DFT results

## La1 Mg3 Sb3 (#148)
r2SCAN+rVV10 results
net moment: 0.0 μB/atom

## ThNBr (P4/nmm)
optB86b-vdW results
net moment: 0.0 μB/atom

## Be1 H5 K3 (#140)
r2SCAN+rVV10 results
net moment: 0.0 μB/atom

## Pd1 Sc1 Si2 Zn1 (#119)
r²SCAN results
net moment: 0.0 μB/atom

## Au2 Cr1 O4 (#141)
GGA-PBE results
net moment: 0.0 μB/atom

## yttrium dioxymonocyanamide (Y2O2(CN2)) (#164)
GGA-PBE results
net moment: 0.0 μB/atom

## Ag1 La1 Te2 (#164)
r²SCAN results
net moment: 0.0 μB/atom

## PdCr2O4 (I41/amd)
r2SCAN+U results
net moment: 0.6 μB/atom

## O6 Pb2 Sn1 Zr1 (#160)
r2SCANh results
net moment: 0.0 μB/atom

## cadmium(II) hydroxide (Cd(OH)2) (#164)
r2SCAN+D3 results
net moment: 0.0 μB/atom

## Mg3WN4 (P2/c)
r²SCAN results
net moment: 0.0 μB/atom

## Cd1 Na2 Se2 (#9)
r2SCAN+rVV10 results
net moment: 0.0 μB/atom